Simulation summary

Ge in Fd-3m, ordered alloy with Si on 1 of 32 Ge sites, neutral Ge31Si cell of symmetry I-43m, in tension along [111], other stresses relaxed; r2SCAN; lateral strain normal to both the tensile axis and [1-10] at 15% elongation -1.2 %; lateral strain normal to both the tensile axis and [1-10] at 17.5% elongation -1.3 %; lateral strain normal to both the tensile axis and [1-10] at 20% elongation -1.3 %
orthorhombic dimolybdenum carbide (Mo<sub>2</sub>C) in Pbcn, no. 60, ζ-Fe2N-type structure, axes a < c < b, in tension along [001], other stresses relaxed; r2SCAN; ε<sub>trans</sub> along [100] at ε<sub>axial</sub> = +1% -0.4 %; ε<sub>trans</sub> along [100] at ε<sub>axial</sub> = +2.5% -0.9 %; ε<sub>trans</sub> along [100] at ε<sub>axial</sub> = +5% -1.7 %; ε<sub>trans</sub> along [100] at ε<sub>axial</sub> = +7.5% -2.5 %; ε<sub>trans</sub> along [100] at ε<sub>axial</sub> = +10% -3.1 %; ε<sub>trans</sub> along [100] at ε<sub>axial</sub> = +12.5% -3.7 %
NbC in Fm-3m, in tension along [100], other stresses relaxed; r2SCAN (remark: past the first instability in r2SCAN); lateral strain normal to both the tensile axis and [010] at 7.5% elongation -1.1 %; lateral strain normal to both the tensile axis and [010] at 10% elongation -1.4 %; lateral strain normal to both the tensile axis and [010] at 12.5% elongation -1.6 %; lateral strain normal to both the tensile axis and [010] at 15% elongation -1.9 %; lateral strain normal to both the tensile axis and [010] at 17.5% elongation -2.2 %; lateral strain normal to both the tensile axis and [010] at 20% elongation -2.4 %
cubic gallium antimonide (GaSb) in F-43m, no. 216, in compression along [110], other stresses relaxed; r2SCAN; transverse strain perpendicular to the loading direction and to [001] at 12% compressive strain 0.9 %; transverse strain perpendicular to the loading direction and to [001] at 14% compressive strain 1.5 %; transverse strain perpendicular to the loading direction and to [001] at 14.6% compressive strain 2.2 %; transverse strain perpendicular to the loading direction and to [001] at 16% compressive strain 4.1 %
cubic zirconium nitride (ZrN) in Fm-3m, no. 225, in compression along [100], other stresses relaxed; r2SCAN; [010] lateral strain at a longitudinal compressive strain of 12% 2.7 %
cubic AlMo<sub>3</sub> in Pm-3n, no. 223, Cr3Si-type structure, in tension along [110], other stresses relaxed; r2SCAN; lateral strain normal to both the tensile axis and [001] at 1% elongation -0.4 %; lateral strain normal to both the tensile axis and [001] at 2.5% elongation -0.9 %; lateral strain normal to both the tensile axis and [001] at 5% elongation -1.8 %; lateral strain normal to both the tensile axis and [001] at 7.5% elongation -2.6 %; lateral strain normal to both the tensile axis and [001] at 10% elongation -3.3 %; lateral strain normal to both the tensile axis and [001] at 12.5% elongation -4.1 %
cubic niobium nitride (NbN) in Fm-3m, no. 225, in compression along [100], other stresses relaxed; r2SCAN (remark: in r2SCAN the structure is unstable, or nearly so, even before it's strained); [010] lateral strain at a longitudinal compressive strain of 12% 3.1 %; [010] lateral strain at a longitudinal compressive strain of 14% 4.0 %; [010] lateral strain at a longitudinal compressive strain of 16% 4.9 %; [010] lateral strain at a longitudinal compressive strain of 18% 6.4 %; [010] lateral strain at a longitudinal compressive strain of 20% 8.1 %; [010] lateral strain at a longitudinal compressive strain of 22% 9.9 %
RhSi in P213, B20 structure, in tension along [100], other stresses relaxed; r2SCAN; lateral strain normal to both the tensile axis and [010] at 1% elongation -0.3 %; lateral strain normal to both the tensile axis and [010] at 2.5% elongation -0.8 %; lateral strain normal to both the tensile axis and [010] at 3.8% elongation -1.2 %; lateral strain normal to both the tensile axis and [010] at 4.4% elongation -1.4 %; lateral strain normal to both the tensile axis and [010] at 5% elongation -1.6 %; lateral strain normal to both the tensile axis and [010] at 5.4% elongation -1.7 %
orthorhombic phosphorus (P) in Cmce, no. 64, black-phosphorus-type structure, axes a < c < b, in tension along [100], other stresses relaxed; r2SCAN+rVV10 (remark: past the first instability in r2SCAN+rVV10); lateral strain normal to both the tensile axis and [010] at 22.5% elongation -15.5 %; lateral strain normal to both the tensile axis and [010] at 25% elongation -16.6 %; lateral strain normal to both the tensile axis and [010] at 27.5% elongation -17.7 %; lateral strain normal to both the tensile axis and [010] at 30% elongation -19.0 %
hexagonal indium nitride (InN) in P6<sub>3</sub>mc, no. 186, wurtzite structure, in tension along [10-10], other stresses relaxed; r2SCAN; ε<sub>trans</sub> along [-12-10] at ε<sub>axial</sub> = +1% -0.4 %; ε<sub>trans</sub> along [-12-10] at ε<sub>axial</sub> = +2.5% -0.9 %; ε<sub>trans</sub> along [-12-10] at ε<sub>axial</sub> = +5% -1.7 %; ε<sub>trans</sub> along [-12-10] at ε<sub>axial</sub> = +7.5% -2.3 %; ε<sub>trans</sub> along [-12-10] at ε<sub>axial</sub> = +10% -2.8 %; ε<sub>trans</sub> along [-12-10] at ε<sub>axial</sub> = +12.5% -3.2 %
hexagonal molybdenum disulfide (MoS<sub>2</sub>) in P6<sub>3</sub>/mmc, no. 194, 2H polytype, in tension along [0001], other stresses relaxed; r2SCAN+rVV10; ε<sub>trans</sub> along [2-1-10] at ε<sub>axial</sub> = +1% 0.0 %; ε<sub>trans</sub> along [2-1-10] at ε<sub>axial</sub> = +2.5% -0.1 %; ε<sub>trans</sub> along [2-1-10] at ε<sub>axial</sub> = +5% -0.1 %; ε<sub>trans</sub> along [2-1-10] at ε<sub>axial</sub> = +7.5% -0.1 %; ε<sub>trans</sub> along [2-1-10] at ε<sub>axial</sub> = +8.8% -0.1 %; ε<sub>trans</sub> along [2-1-10] at ε<sub>axial</sub> = +10% -0.1 %
cubic tungsten (W) in Pm-3n, no. 223, A15 structure, in tension along [111], other stresses relaxed; r2SCAN; lateral strain normal to both the tensile axis and [1-10] at 1% elongation -0.3 %; lateral strain normal to both the tensile axis and [1-10] at 2.5% elongation -0.8 %; lateral strain normal to both the tensile axis and [1-10] at 5% elongation -1.6 %; lateral strain normal to both the tensile axis and [1-10] at 7.5% elongation -2.4 %; lateral strain normal to both the tensile axis and [1-10] at 10% elongation -3.1 %; lateral strain normal to both the tensile axis and [1-10] at 12.5% elongation -3.8 %
orthorhombic palladium monosilicide (PdSi) in Pnma, no. 62, MnP-type structure, axes b < a < c, in tension along [100], other stresses relaxed; r2SCAN; ε<sub>trans</sub> along [010] at ε<sub>axial</sub> = +1% -0.6 %; ε<sub>trans</sub> along [010] at ε<sub>axial</sub> = +2.5% -1.8 %; ε<sub>trans</sub> along [010] at ε<sub>axial</sub> = +5% -4.1 %; ε<sub>trans</sub> along [010] at ε<sub>axial</sub> = +7.5% -5.8 %; ε<sub>trans</sub> along [010] at ε<sub>axial</sub> = +10% -8.0 %; ε<sub>trans</sub> along [010] at ε<sub>axial</sub> = +12.5% -9.8 %
orthorhombic zirconia (ZrO<sub>2</sub>) in Pca2<sub>1</sub>, no. 29, polar orthorhombic structure, axes b < c < a, in tension along [100], other stresses relaxed; r2SCAN; ε<sub>trans</sub> along [010] at ε<sub>axial</sub> = +5.6% -1.0 %; ε<sub>trans</sub> along [010] at ε<sub>axial</sub> = +6.2% -0.7 %; ε<sub>trans</sub> along [010] at ε<sub>axial</sub> = +7.5% -1.2 %
cubic barium zirconate (BaZrO<sub>3</sub>) in Pm-3m, no. 221, cubic perovskite structure, in tension along [111], other stresses relaxed; r2SCAN; lateral strain normal to both the tensile axis and [1-10] at 1% elongation -0.3 %; lateral strain normal to both the tensile axis and [1-10] at 2.5% elongation -0.7 %; lateral strain normal to both the tensile axis and [1-10] at 5% elongation -1.3 %
Cu in Fm-3m, ordered alloy with Ni on 1 of 16 Cu sites, neutral Cu15Ni cell of symmetry Im-3m, in tension along [110], other stresses relaxed; r2SCAN; lateral strain normal to both the tensile axis and [001] at 10% elongation 2.5 %
rhombohedral antimony telluride (Sb<sub>2</sub>Te<sub>3</sub>) in R-3m, no. 166, tetradymite structure, in tension along [2-1-10], other stresses relaxed; r2SCAN+rVV10 (remark: past the first instability in r2SCAN+rVV10); lateral strain normal to both the tensile axis and [01-10] at 20% elongation -9.9 %; lateral strain normal to both the tensile axis and [01-10] at 22.5% elongation -11.1 %; lateral strain normal to both the tensile axis and [01-10] at 24.2% elongation -12.2 %; lateral strain normal to both the tensile axis and [01-10] at 25% elongation -12.8 %; lateral strain normal to both the tensile axis and [01-10] at 25.6% elongation -13.2 %; lateral strain normal to both the tensile axis and [01-10] at 26.2% elongation -13.8 %
RhAl in Pm-3m, in tension along [100], other stresses relaxed; r2SCAN; ε<sub>trans</sub> along [010] at ε<sub>axial</sub> = +15% -4.6 %; ε<sub>trans</sub> along [010] at ε<sub>axial</sub> = +17.5% -5.2 %; ε<sub>trans</sub> along [010] at ε<sub>axial</sub> = +20% -5.8 %; ε<sub>trans</sub> along [010] at ε<sub>axial</sub> = +22.5% -6.4 %; ε<sub>trans</sub> along [010] at ε<sub>axial</sub> = +25% -7.0 %
NiSi2 in Fm-3m, fluorite-type structure, in tension along [100], other stresses relaxed; r2SCAN; lateral strain normal to both the tensile axis and [010] at 1% elongation -0.4 %; lateral strain normal to both the tensile axis and [010] at 2.5% elongation -1.0 %; lateral strain normal to both the tensile axis and [010] at 5% elongation -1.9 %; lateral strain normal to both the tensile axis and [010] at 7.5% elongation -2.7 %; lateral strain normal to both the tensile axis and [010] at 10% elongation -3.4 %; lateral strain normal to both the tensile axis and [010] at 12.5% elongation -4.1 %
hexagonal boron nitride (BN) in P6<sub>3</sub>/mmc, no. 194, layered hexagonal structure, in tension along [2-1-10], other stresses relaxed; r2SCAN+rVV10 (remark: past the first instability in r2SCAN+rVV10); lateral strain normal to both the tensile axis and [0001] at 40% elongation -4.8 %
tetragonal tantalum trialuminide (TaAl<sub>3</sub>) in I4/mmm, no. 139, D022 structure, under a constant hydrostatic pressure of 4 GPa, in tension along [001], other stresses relaxed, stress and strain counted from the hydrostatic state; r2SCAN (remark: past the first instability in r2SCAN); lateral strain normal to both the tensile axis and [100] at 32.5% elongation -2.4 %
cubic nickel monoaluminide (NiAl) in Pm-3m, no. 221, in tension along [210], other stresses relaxed; r2SCAN; ε<sub>trans</sub> along [001] at ε<sub>axial</sub> = +15% -6.5 %; ε<sub>trans</sub> along [001] at ε<sub>axial</sub> = +17.5% -7.3 %; ε<sub>trans</sub> along [001] at ε<sub>axial</sub> = +20% -8.1 %; ε<sub>trans</sub> along [001] at ε<sub>axial</sub> = +22.5% -8.7 %; ε<sub>trans</sub> along [001] at ε<sub>axial</sub> = +25% -9.2 %; ε<sub>trans</sub> along [001] at ε<sub>axial</sub> = +27.5% -9.5 %
cubic zinc sulfide (ZnS) in F-43m, no. 216, in tension along [111], other stresses relaxed; r2SCAN; ε<sub>trans</sub> along [1-10] at ε<sub>axial</sub> = +13.8% -2.0 %; ε<sub>trans</sub> along [1-10] at ε<sub>axial</sub> = +15% -1.9 %; ε<sub>trans</sub> along [1-10] at ε<sub>axial</sub> = +17.5% -1.5 %
cubic trimolybdenum silicide (Mo<sub>3</sub>Si) in Pm-3n, no. 223, Cr3Si-type structure, in tension along [110], other stresses relaxed; r2SCAN (remark: past the first instability in r2SCAN); lateral strain normal to both the tensile axis and [001] at 20% elongation -6.3 %; lateral strain normal to both the tensile axis and [001] at 22.5% elongation -6.9 %; lateral strain normal to both the tensile axis and [001] at 25% elongation -7.6 %; lateral strain normal to both the tensile axis and [001] at 27.5% elongation -8.1 %; lateral strain normal to both the tensile axis and [001] at 30% elongation -8.7 %; lateral strain normal to both the tensile axis and [001] at 32.5% elongation -9.4 %